r2SCAN gives a (10-10)-oriented surface of trigonal MnBaP2Se8 (P-3, trigonal) (15.8 Å thick film) a highest spin moment of any atom of 3.501 Bohr magnetons.
r2SCAN predicts that Ta substituting for Zr (site 3 of 3) in Hf3Zr5N8 (R-3m) (1 in 10) has a substitutional energy of 1.98 eV.
r2SCAN predicts that a neutral vacancy on the As sublattice in monoclinic Al2Ga2P3As (Pm, monoclinic) (32-atom supercell) has an average outward breathing displacement of the defect's nearest neighbours of -0.186 Å and a largest displacement magnitude among host-lattice atoms of 0.416 Å.
PBEsol predicts that monoclinic MoW2TaGe8 (Pm, monoclinic) has a lattice parameter a of 4.747 Å, a cell length b of 4.691 Å and a c of 8.161 Å.